Calculated properties

- second intermediate in the aqueous cleavage of the Si-O bond of Si(OH)3-OSiH3 (a cluster model of SiO2) by HF with HCl, 3 further explicit waters, etchant at 1 mol/L, its parts already together, associative path; at this point: adduct: B3LYP-D4/C-PCM d(Si–O) for the bond to the leaving group 1.972 angstrom, Si–F bond distance (new bond) 1.676 angstrom, angle between the newly formed bond and the leaving-group bond 179 °
- second transition state in the aqueous cleavage of the Si-O bond of Si(OSiH3)2F-OSiH3 (a cluster model of SiO2) by water (helped by NH4⁺), 3 further explicit waters, etchant at 1 mol/L, associative path; at this point: H transfer: B3LYP-D4/C-PCM d(Si–O) for the bond to the leaving group 1.657 angstrom, absolute value of the imaginary frequency 451 cm-1
- TS3 for Si–O bond cleavage in Si(OSiH₃)₂Cl-OSiH₃ (SiO₂ cluster model) by aqueous HF₂⁻, 3 further explicit waters, etchant at 1 mol/L, associative path; at this point: Si-O breaks: B3LYP-D4/C-PCM d(Si–O) for the bond to the leaving group 2.298 angstrom, absolute value of the imaginary frequency 149 cm-1
- transition state in the aqueous cleavage of the Si-O bond of Si(OSiH3)2(CH3)-OSiH3 (a cluster model of a low-k organosilicate) by water (helped by HF), 3 further explicit waters, etchant at 1 mol/L, direct path with no adduct; at this point: Si-O forms, Si-O breaks and 5 H transfers: B3LYP-D4/C-PCM d(Si–O) for the bond to the leaving group 1.871 angstrom, absolute value of the imaginary frequency 457 cm-1, Si-O distance (forming bond) 1.899 angstrom, angle between the incoming and leaving groups at the reaction center 177 °
- second transition state in the aqueous cleavage of the Si-O bond of SiF3-OSi(NH2)3 (a cluster model of silicon oxynitride) by water, 3 further explicit waters, in pure water, associative path; at this point: 2 H transfers: B3LYP-D4/C-PCM d(Si–O) for the bond to the leaving group 1.644 angstrom, absolute value of the imaginary frequency 596 cm-1
- second transition state for Si–O bond cleavage in the SiO₂ cluster model Si(OSiH₃)(OH)₂-OSiH₃ by H₃PO₄ and H₃O⁺ in aqueous solution, 3 further explicit waters, etchant at 1 mol/L, its parts already together, associative path; at this point: H transfer: B3LYP-D4/C-PCM d(Si–O) for the bond to the leaving group 1.834 angstrom, absolute value of the imaginary frequency 551 cm-1
- gaseous SiOFBr⁺, doublet, cation of: bromofluorooxosilicon: ωB97X-D3(BJ) Si–O separation 1.616 angstrom, Si–F separation 1.536 angstrom, Si–Br separation 2.074 angstrom, bond angle ∠(Br–Si–F) 125 °, bond angle ∠(Br–Si–O) 120 °, bond angle ∠(F–Si–O) 116 °
- TS2 for cleavage of the Si–O bond of the SiO₂ model cluster Si(OH)₃-OSi(OH)₃ by HCl in water, 3 further explicit waters, etchant at 1 mol/L, its parts already together, associative path; at this point: Si-O breaks: B3LYP-D4/C-PCM d(Si–O) for the bond to the leaving group 2.134 angstrom, absolute value of the imaginary frequency 83 cm-1